Computed values

According to r²SCAN+rVV10, TaIn3Te4 (Pnma) has a ΔHf of -0.19 eV atom⁻¹.

At the DFT-r2SCAN level, FeMn5N2 (Cmmm) shows a ΔHf of -0.33 eV atom⁻¹.

At the r²SCAN+rVV10 level, CaMg26O27 (Fm-3m) shows a ΔHf of -3.02 eV atom⁻¹.

At the DFT-HSE06 level, WCu4Ca3O8 (R-3m) shows a ΔHf of -1.89 eV atom⁻¹.

At the r²SCAN+rVV10 level, VCuK2Te4 (Fddd) shows a ΔHf of -0.69 eV atom⁻¹.

According to r²SCAN+rVV10, PdNb2S6 (C2/m) has a ΔHf of -0.97 eV atom⁻¹.

According to DFT-r2SCAN, HfNb4C3NH (Cm) has a ΔHf of -0.84 eV atom⁻¹.

According to DFT-r2SCAN, Co2FeSi3 (Pnma) has a ΔHf of -0.33 eV atom⁻¹.

At the r²SCAN+rVV10 level, BiCaBa2O6 (Fm-3m) shows a ΔHf of -2.31 eV atom⁻¹.

According to DFT-HSE06, Sc5La3O12 (Pm) has a ΔHf of -3.63 eV atom⁻¹.

At the DFT-r2SCAN level, Os2IrO6 (P42/mnm) shows a ΔHf of -1.04 eV atom⁻¹.

According to DFT-r2SCAN, IrRe3 (P63/mmc) has a ΔHf of -0.24 eV atom⁻¹.